Simulation summary

Compound	System	Theory	Remark	Lowest principal value of the static dielectric constant κ	Intermediate principal component of the diagonalized static dielectric tensor	Largest principal component of the total (electronic + ionic) static dielectric tensor
rutile TiO2 with 1 Sc for Ti and 1 Ta for Ti in 8 formula units	lowest arrangement found, stress-free, space group P1, the ideal rutile cell's axes a ≤ b, single domain at 0 K and fixed strain	PBEsol	the same calculation in r2SCAN+rVV10 missed its lab check; functionals give different space groups; the cell is polar, so this may be a frozen ferroelectric's response; undoped rutile TiO2 comes out much too soft	120	150	299
(Al, F) co-doped rutile TiO2 with 1 Al replacing Ti and 1 F replacing O in 8 formula units	lowest-energy configuration found, (110) film under -2% biaxial strain, space group Cm, ideal rutile axes with a ≤ b, single domain at 0 K and constant strain	PBEsol	the same calculation in r2SCAN+rVV10 missed its lab check; the cell is polar, so this may be a frozen ferroelectric's response; undoped rutile TiO2 comes out much too soft	36.7	49.4	83.0
perovskite SrTiO3 supercell of 8 formula units with 2 Ti replaced by Ta and 1 Sr removed	most stable configuration found, fully relaxed, P2 symmetry, pseudocubic a ≤ b ≤ c, clamped single-domain values at 0 K	PBEsol	the same calculation in r2SCAN+rVV10 missed its lab check; a very soft mode makes the permittivity uncertain along one axis; the cell is polar, so this may be a frozen ferroelectric's response; omits the quantum motion that keeps real SrTiO3 non-polar	59.5	309	415
Be-doped rock-salt MgO (1 Be replacing Mg in 16 formula units)	(001) film at +1% biaxial strain, space group Cm, pseudocubic axes a ≤ b, single domain at 0 K and fixed strain	PBEsol	the same calculation in r2SCAN+rVV10 missed its lab check; r2SCAN+rVV10 misses the rise in permittivity seen in real (Be,Mg)O films	9.65	11.2	11.6
SrTiO3 in its perovskite form	(001) film clamped to the lattice of BaSnO3, space group Ima2, pseudocubic axes a ≤ b, single domain at 0 K and fixed strain	LDA	the same calculation in r2SCAN+rVV10 missed its lab check; the cell is polar, so this may be a frozen ferroelectric's response; omits the quantum motion that keeps real SrTiO3 non-polar	19.7	34.9	38.6
rutile-type TiO2 with 2 substitutional Y on the Ti sublattice and 1 vacancy on the O sublattice per 8-formula-unit cell	minimum-energy configuration among those tried, (110) film with in-plane lattice fixed to RuO2, SG Cm, ideal rutile axes a ≤ b, one domain, 0 K, constant strain	r²SCAN+rVV10 with PBEsol's Born charges and ε∞	this method missed its lab check; the rutile cell is partly reconstructed; for one orientation of the dopants; the cell is polar, so this may be a frozen ferroelectric's response; undoped rutile TiO2 comes out much too soft	13.3	40.2	48.6
TiO2 in the rutile structure	(110) film clamped to the lattice of IrO2, space group Cmm2, the ideal rutile cell's axes a ≤ b, single domain at 0 K and fixed strain	LDA	the same calculation in r2SCAN+rVV10 missed its lab check; the cell is polar, so this may be a frozen ferroelectric's response; undoped rutile TiO2 comes out much too soft	48.5	73.9	85.9
anatase TiO2 supercell of 8 formula units with 2 Ti replaced by Y and 1 O vacancy	lowest-energy arrangement identified, zero stress, space group P1, ideal anatase setting with a ≤ b, monodomain, clamped (constant-strain) response at 0 K	PBEsol	the same calculation in r2SCAN+rVV10 missed its lab check; the anatase cell is probably only metastable; the anatase cell is partly reconstructed	16.9	20.8	27.1
rutile TiO2 supercell (8 formula units) with 2 Ga and 2 Sb substituting for Ti atoms	lowest arrangement found, stress-free, space group Cmmm, the ideal rutile cell's axes a ≤ b, single domain at 0 K and fixed strain	PBEsol	the same calculation in r2SCAN+rVV10 missed its lab check; undoped rutile TiO2 comes out much too soft	22.8	32.1	119
(Al, F) co-substituted perovskite SrTiO3 (1 Al on Ti sites and 1 F on O sites per 8 formula units)	most stable configuration found, fully relaxed, P1 symmetry, pseudocubic a ≤ b ≤ c, clamped single-domain values at 0 K	r²SCAN+rVV10 with PBEsol's Born charges and ε∞	this method missed its lab check; the cell is polar, so this may be a frozen ferroelectric's response; its symmetry isn't settled; omits the quantum motion that keeps real SrTiO3 non-polar	138	213	226
rutile-type TiO2 with 1 substitutional Ca on the Ti sublattice and 1 vacancy on the O sublattice per 8-formula-unit cell	lowest-energy configuration found, relaxed at zero stress, space group Cm, ideal rutile axes a ≤ b, single domain, clamped, 0 K	LDA	the same calculation in r2SCAN+rVV10 missed its lab check; undoped rutile TiO2 comes out much too soft	21.4	34.5	47.7
rutile-based superlattice of TiO2 and GeO2 layered parallel to the (101) plane	period of 1 + 1 cation planes, zero-stress cell, P21/c symmetry, axes of the ideal rutile cell, single domain, constant strain, T = 0 K	r²SCAN+rVV10 with PBEsol's Born charges and ε∞	this method missed its lab check; undoped rutile TiO2 comes out much too soft	32.7	139	153